When the etch step (*Ge)2(*GeCl)GeCl + HCl(g) → (*Ge)2GeCl2 + *GeHCl (HCl breaking the Ge-Ge dimer bond) on Ge(100)-(2×1) passivated with one Cl per dimer atom (two per dimer) (A = 1.28 nm² per surface cell) is calculated with r2SCAN+rVV10, the interatomic Ge-Cl distance in the activated complex (bond made by the reaction) is 2.51 Å, the interatomic Ge-H distance in the activated complex (bond made by the reaction) is 1.99 Å, the interatomic Cl-H distance in the activated complex (bond cleaved by the reaction) is 1.40 Å, the Ge-Ge distance at the transition state, a bond that the reaction breaks is 3.12 Å and the lower bound on the imaginary frequency of the transition state is 422 cm⁻¹. When 3C-SiC (F-43m) containing 1.5×10²¹ cm⁻³ of substitutional P_C (3.12% of the C sublattice) (regularly spaced neutral dopants, constrained to the pristine r2SCAN cell, no SO coupling) is calculated with LAK on r2SCAN geometries (remark: not checked against measurements), the VBM shift upon doping, with host-core alignment is -0.008 eV, the unfolded spectral weight of the valence band maximum is 97 %, the P character of the VBM is 4.4 %, the dopant-induced CB edge shift (host-core reference) is -0.156 eV, the spectral weight retained by the conduction band edge is 99 % and the phosphorus character of the conduction band edge is 3.2 %. When an O atom (bonded to 2 In, 1 Ga and 1 Zn at 2.05 to 2.17 Å) in amorphous indium gallium zinc oxide with an atomic ratio of In:Ga:Zn = 4:1:1 (defect-free quenched configuration #1) is calculated with r2SCAN with semicore states (remark: such values missed their lab check; a learned potential made the glass), the ¹⁷O QCC (C_Q) is -2.13 MHz. When an inhibitor layer of methanethiol (bound by MeSH → CH3S* + ½ H2) on bare Ru(0001) (1.57 nm² cell, 0.6 molecules per nm²) is calculated with r2SCAN+rVV10, the fractional surface coverage by the molecules' van der Waals spheres is 0.08, the widest opening diameter is 11.7 Å and the mean height of the topmost atoms of the molecules above the surface is 3.8 Å. When the aqueous oxidation of the Si-H bond of Si(OSiH3)(SiH3)(OH)-H (a cluster model of silicon with oxygen) by H2O2 (microsolvated by 3 additional H2O, c(etchant) = 1 mol/L, oxidation in multiple steps) is calculated with r2SCAN-D4/SMD//B3LYP-D4 (remark: this method missed its lab check; the change with temperature is unreliable), the common logarithm of the transition-state theory (TST) rate per bond per second in 1 molar etchant at 80 °C is 3.0. When CO/θ-CuAl2(001), Al-terminated surface (lateral cell area: 1.46 nm²) is calculated with r2SCAN+rVV10//rev-vdW-DF2 (remark: not checked against measurements; the surface itself rearranges), the coverage-averaged adsorption energy at 5.5/nm², per adsorbate, negative when stable is -1.14 eV. We ran HSE06 hybrid DFT on an interstitial H atom next to a N-site vacancy (H_i–V_N) in wurtzite AlN (space group P63mc, no. 186) (charge -1, spin 1/2, about C1 symmetry, nucleus: Al with 3 N at 1.90 to 1.92 Å, with the most spin) (remark: the isotropic part lacks core polarization) and found that its smallest-magnitude principal value of the ²⁷Al hyperfine tensor is 236 MHz, its intermediate-magnitude principal component of A(²⁷Al) is 239 MHz and its ²⁷Al principal hyperfine constant Aii (largest in magnitude) is 290 MHz. We ran DFT (PBEsol) on a 5-atom Mo cluster on the β-Si3N4(10-10) surface with NH2 and NH groups at 4.5 and 4.5 per nm², respectively (best structure from the search, no reaction with the substrate) (remark: the same calculation in r2SCAN+rVV10 missed its lab check) and found that its ΔE per atom relative to bulk metal is 2.86 eV and its mean adsorption energy per atom relative to free atoms (positive = exothermic) is 4.26 eV. We ran rev-vdW-DF2 on Mo(CH3)Cl2* → MoCl2* + CH3* on Mo(110) (remark: this method puts whole depositions too far uphill) and found that its reaction energy at infinite separation of the adsorbed species is -0.78 eV. We ran DFT (PBEsol) on polar orthorhombic ZrO2 with Ce substituting for 6.25% of the cations ((001) film, εxx = εyy = -1%, single SQS cell (Zr30Ce2O64)) (remark: not checked against measurements) and found that its cell parameter a is 5.221 Å, its cell length b is 5.026 Å and its cell parameter c is 5.134 Å. We ran HSE06 hybrid DFT on Sn migration by the vacancy mechanism in zinc-blende InP (space group F-43m) (path: the lowest for long-range travel, on In's site, paired with a vacancy of In, charge -2) and found that its migration energy is 2.06 eV. When the reaction Si-O + CH3OH → Si-OCH3 + H-O of one molecule with one Si-O bond in SiO2 in the amorphous state (at a typical Si–O–Si linkage of 126°, breaking bond 1.63 Å, target Si bonded to 4 O, leaving O to 2 Si) is calculated with r2SCAN+rVV10 (remark: this method missed its lab check on reaction energies; a learned potential made the glass), the reaction Gibbs energy at 25 °C and 1 bar partial pressure of each gas is 1.34 eV, the reaction Gibbs energy at 400 °C and 1 bar partial pressure of each gas is 2.07 eV and the reaction Gibbs energy at 900 °C and 1 bar partial pressure of each gas is 3.00 eV. When the reaction [C2H5O]* + MoCl5 → Cl* + [C2H5O]MoCl4 at a full inhibitor layer of ethanol (bound by EtOH + OH* → C2H5O* + H2O; 5.6 per nm²) on Cu2O(100) slab with 5.6 bridge-bonded OH per nm² (native Cu oxide model) (slab cell with a surface area of 1.43 nm²) is calculated with rev-vdW-DF2//r2SCAN+rVV10 (remark: not checked against measurements; other bonds change too), the ΔE_rxn (separated reactants → adsorbed products) is -0.89 eV and the overall reaction energy, separated reactants to separated products is -0.87 eV. We ran PBEsol on rescaled r2SCAN geometries on a free-standing 0.78 nm thick (001) film of MoSi2 (space group I4/mmm) (6 atomic layers, both faces Si-terminated and cut 1.29 Å above the next Mo layer, with 9.7 N atoms/nm² adsorbed in an ordered layer on the top face, 300 K, current along [010]) (remark: not checked against measurements; for the clean film: very sensitive to the Fermi level) and found that its fraction of the adsorbate-free film's ballistic conductance along the same lattice direction is 1.30. We ran r2SCAN meta-GGA on an O atom (bonded to 3 Ga; to 3 Ga and 1 Zn without the defect; 3.75 Å from the defect) at interstitial H (charge -1; as H on metal; nearest metals In at 1.9 Å, In at 1.9 Å, Ga at 3.2 Å, Ga at 3.2 Å and Zn at 3.3 Å) in a-InGaZnO4 at a low density of 4.75 g/cm³ (remark: such values missed their lab check; a learned potential made the glass; usually not the lowest form at this charge; includes a lasting rearrangement of the glass) and found that its ¹⁷O QCC (C_Q) is 5.37 MHz and its electric-field-gradient (EFG) asymmetry η is 0.37. When I⁻ formation from gaseous CHI by electron-induced ion-pair dissociation, leaving CH⁺ is calculated with PBE0-D3(BJ)//ωB97X-D3(BJ) (remark: not checked against measurements; a ground state's spin is unsure), the thermodynamic energy threshold E_thr at 0 K is 10.83 eV. We ran r2SCAN+rVV10 on polar orthorhombic Hf0.5Zr0.5O2 with Ti substituting for 6.25% of the cations ((001) film, εxx = εyy = +2%, single SQS cell (Hf15Zr15Ti2O64)) (remark: not checked against measurements) and found that its calculated band-gap energy (counting any defect levels) is 3.46 eV. We ran rev-vdW-DF2 on the surface reaction SiF2CH3(a) → CH3(a) + SiF2(a) over Si-terminated PtSi(011) (axes b < a < c) (remark: not checked against measurements) and found that its reaction energy at infinite separation of the adsorbed species is -0.27 eV. When P_Si at the Σ11 (113)[1-10] symmetric tilt grain boundary in CaF2-type CoSi2 (one impurity atom per 0.94 nm²) is calculated with DFT (PBEsol) (remark: not checked against measurements), the energy of the solute at its most stable segregation site minus that on a substitutional site in bulk CoSi2 is -0.25 eV. We ran r2SCAN meta-GGA on an unsupported 1.19-nm-thick nanosheet with (111) faces, made of cubic ZrN (space group Fm-3m, no. 225) (9-atomic-layer slab, Zr termination on both surfaces, 300 K, current ∥ [1-21]) (remark: not checked against measurements; magnetic here, unlike the bulk, perhaps spuriously) and found that its ballistic conductance per unit width at E − EF = -0.2 eV is 9.71 G₀/nm, its ballistic conductance per unit width at E − EF = -0.1 eV is 9.09 G₀/nm, its ballistic conductance per unit width at E − EF = +0.1 eV is 8.28 G₀/nm and its ballistic conductance per unit width at E − EF = +0.2 eV is 9.13 G₀/nm. When a single Ir adatom at a B-type step on Ir(111) with Ta in every other edge site is calculated with transition-state theory on PBEsol with r2SCAN+rVV10's prefactor (remark: the same calculation in r2SCAN+rVV10 missed its lab check on barriers; the added element's arrangement is assumed; the prefactor is assumed, and may be tenfold off), the interlayer mass-transport rate per path, exchange mechanism, downward, at 25 °C is 330000 s⁻¹, the interlayer mass-transport rate per path, exchange mechanism, downward, at 100 °C is 8e+06 s⁻¹, the interlayer mass-transport rate per path, exchange mechanism, downward, at 250 °C is 3e+08 s⁻¹ and the interlayer mass-transport rate per path, exchange mechanism, downward, at 400 °C is 2.3e+09 s⁻¹. When the Σ41 (540)[001] symmetric tilt grain boundary in fcc Au is calculated with DFT (PBEsol) (remark: the same calculation in r2SCAN missed its lab check; may depend on the cell's size; sensitive to the k-points), the grain boundary formation energy is 0.332 J/m2. When a SrHfO3-based perovskite alloy with 1 Mg on the Hf sublattice and 2 La on the Sr sublattice per 8 formula units (lowest-energy configuration found, zero stress, space group P1, pseudocubic axes with a ≤ b ≤ c) is calculated with DFT (PBEsol) (remark: the same calculation in PBEsol on the r2SCAN+rVV10 structure missed its lab check), the high-frequency dielectric constant along a is 4.44, the ε∞ along b is 4.50 and the optical permittivity ε∞ along c is 4.49. We ran BEEF-vdW on rescaled rev-vdW-DF2 geometries on the NiSi(010) slab with one B atom substituted at the Si site 3.3 Å below its Ni/Si-terminated surface (c > a > b cell setting) (remark: the same calculation in rev-vdW-DF2 missed its lab check on pure metals) and found that its reaction energy of B-for-Si substitution by BH3 gas, with 3/2 H2(g) and solid Si as by-products is 0.36 eV and its segregation energy relative to the equivalent site 5.0 Å below the surface (negative if this site is favored) is 0.04 eV. When wurtzite AlN with 25% Sc on the cation sublattice, the Sc atoms occupying only every other basal plane (single-domain configuration, supercell of Al36Sc12N48, σij = 0 for all components) is calculated with HSE06 hybrid DFT, the elastic modulus C11 is 333 GPa, the elastic modulus C12 is 139 GPa, the elastic modulus C13 is 127 GPa, the elastic modulus C33 is 268 GPa and the elastic modulus C44 is 98 GPa. We ran RPBE//rev-vdW-DF2 on the surface reaction CNH_ads → NH_ads + C_ads at the N/Ti-terminated (100) surface of TiN (remark: not checked against measurements) and found that its reaction energy at infinite separation of the adsorbed species is 0.88 eV. We ran HISS on one N atom replacing one O atom in amorphous In-Zn oxide (In:Zn atomic ratio 2:1) (O site with Zn–O = 1.98 Å and In–O = 2.12, 2.12, 2.59 Å before defect formation) (remark: a learned potential made the glass; not checked against measurements, and a related check on crystals missed; a single hole may be bound too weakly; one site in one model) and found that its effective correlation energy U is -0.04 eV. When Cu_i at a (110) anti-phase boundary (APB) in cubic GaAs (space group F-43m, no. 216) (boundary laterally shifted from the ideal geometry, q = +1, referenced to the defect's lowest-energy bulk site) is calculated with r2SCAN (VASP) (remark: not checked against measurements), the relative energy of the site adjacent to 3 As and 3 Ga atoms at a distance of 3.0 Å from the middle of the fault is 0.034 eV, the relative energy of the site adjacent to 3 As and 3 Ga atoms at a distance of 3.8 Å from the middle of the fault is 0.045 eV, the relative energy of the site adjacent to 3 As and 3 Ga atoms at a distance of 4.1 Å from the middle of the fault is -0.022 eV, the E_site at d = 5.0 Å from the fault center (next to 4 As) is -0.028 eV, the relative energy of the site adjacent to 3 As and 3 Ga atoms at a distance of 5.0 Å from the middle of the fault is -0.010 eV and the E_site at d = 7.0 Å from the fault center (next to 4 As) is 0.005 eV. When OH-covered bixbyite-type In2O3(111) with 3.4 nm⁻² bridge-bonded OH, after one-for-one Cl-for-OH exchange of 2.3 OH nm⁻² (A = 1.78 nm² per surface cell) is calculated with r2SCAN+rVV10 (remark: from a provisional projection), the mean Cl-In ICOHP for added chlorine bonded to 2 In is -2.86 eV and the ICOBI_avg (Cl–In) for added Cl with 2 Cl–In bonds is 0.40. When an O atom (bonded to H and C; donating an H bond to O) of intact adsorbed hexafluoroacetylacetone (enol) on clean α-Al2O3(0001) (surface coverage 0.73 nm⁻²) is calculated with HSE06 ΔSCF on r2SCAN+rVV10 geometries (remark: not checked against measurements; at best metastable, as a reacted form is lower; a bond of the surface opens), the core-level O 1s binding-energy shift (relative to O bonded to H and C in gaseous Hhfac) is -1.73 eV. When a C atom (bonded to 3 H and N; one of 2 alike) of gaseous 1,1-dimethylhydrazine (Me2NNH2) (molecule in vacuo) is calculated with r2SCAN+rVV10, the shortest C–H bond length is 1.09 Å, the largest bond length d(C–H) is 1.11 Å and the C–N bond length is 1.45 Å. We ran DFT (PBEsol) on the [001]-oriented step edge on the (110) face of cubic AlRu (space group Pm-3m, no. 221) (stepped (210) surface, 6.3 Å terraces separated by unreconstructed monolayer-high steps, edge termination favored by PBEsol at the middle of the chemical potential range, least coordinated site Al with 8 neighbors, 0.5 Al atoms per period above the bulk-plus-terrace count, evaluated for the Ru atom having 13 neighbors in a 3.09 Å radius) and found that its atomic shift from the bulk-truncated position perpendicular to the vicinal plane (positive toward the vacuum) is 0.05 Å, its average change from bulk in the lengths of bonds to neighboring atoms is -0.1 % and its occupied d-band center relative to the Fermi level is -2.27 eV.